Computed values

| Compound | Space group | Case | Method | Remark | Average in-plane normal stress (+ tensile, − compressive) [GPa] |
|---|---|---|---|---|---|
| BaSrHf2O6 | P4/mmm | +0.75% biaxial strain in the (001) plane | DFT (PBEsol) | - | 2.939 |
| NiSi2 | Fm-3m | -0.8% biaxial strain in the (110) plane | DFT-LDA | doubtful | -2.210 |